DFT results

| compound | symmetry | system | method | remark | result |
|---|---|---|---|---|---|
| zinc-blende BeSe | F-43m | - | SevenNet-l3i5+D3(BJ) (machine-learned potential) | - | volume 16.8 Å³ per atom |
| monoclinic ordered In0.5Ga0.25Al0.25Sb0.25As0.5P0.25 | No. 8 | - | DFT (r2SCAN) | - | hole conductivity effective mass (directional harmonic mean) 0.110 m_e; highest zone-center phonon frequency of the computed cell 356.2 cm-1; ΔH_mix relative to In2GaAlAs3P (Cm) and In2GaAlSb3P (Cm) 21.82 meV atom⁻¹ |
| monoclinic Mg2Zn4TeSSe4 | No. 12 | - | DFT (PBEsol) | - | formation energy -0.63 eV/atom |
| wurtzite CdTe | P63mc | +4.5% shear strain between [11-20] and [1-100] | B1WC | - | lowest zone-center optical phonon frequency (negative if imaginary) 27.72 cm-1 |
| monoclinic Zn3Sn2SiP6 | No. 5 | - | PET-OMat-S (machine-learned potential) | without LO-TO splitting | highest-frequency Γ mode without LO–TO splitting 450 cm-1 |
| orthorhombic RhCu5 | No. 65 | applied [100]–[001] shear of +3.6% | PET-MAD-S 1.6 (machine-learned potential) | - | strain energy 4.423 meV atom⁻¹; shearing stress (τ) 3.377 GPa |
| anti-ThCr2Si2-type Gd2BiO2 | - | +0.5% uniaxial deformation along [001] | MACE-MPA-0 (machine-learned potential) | - | strain energy 0.113 meV atom⁻¹; σ (uniaxial, tension positive) 0.339 GPa |
| LaNi3Cu2 | P6/mmm | +2.4% biaxial strain in the (0001) plane, other dimensions held | hybrid DFT (HSE06) | without LO-TO splitting | highest-frequency Γ mode without LO–TO splitting 266 cm-1 |
| hexagonal CeSH | No. 194 | - | DFT (r2SCAN) | - | total magnetic moment per atom 0.33 μB per atom |
| CdPbN2 | I-42d | - | WC | - | shear modulus (VRH average) 34.88 GPa; modulus of elasticity (Hill average) 94.32 GPa; C11 128.9 GPa; C12 93.84 GPa; C13 95.30 GPa; C33 130.0 GPa |
| hexagonal Ca2NI | No. 194 | at p = 1.5 GPa | DFT (PBEsol) | without LO-TO splitting | highest-frequency Γ mode without LO–TO splitting 474 cm-1 |
| cubic Hf3SiO8 | No. 215 | - | DFT (PBEsol) | - | Hill-averaged Poisson ratio 0.326; polycrystalline P-wave velocity 6.438 km s⁻¹; transverse acoustic velocity v_T in polycrystalline form 3.273 km s⁻¹; Θ_D (elastic) 503.2 K |
| trigonal SrLaPt2Ga2 | No. 164 | - | DFT (PBEsol) | - | formation energy -0.89 eV/atom |
| tetragonal Ta8Al | No. 139 | -0.5% biaxial strain parallel to (001) | r²SCAN+SOC | - | near-Fermi-level density of states (DOS, window half-width ≈ 0.2 eV) 0.967 states/eV per atom; strain energy 0.475 meV atom⁻¹; mean biaxial stress (tension positive) -1.056 GPa |
| rhombohedral Sn8Si7C | No. 160 | - | hybrid DFT (HSE06) | - | calculated band-gap energy 0.00 eV |
| SnGe3 | Cmcm | - | hybrid DFT (HSE06) | doubtful: it includes the strain energy of another functional's geometry | formation energy 0.04 eV/atom |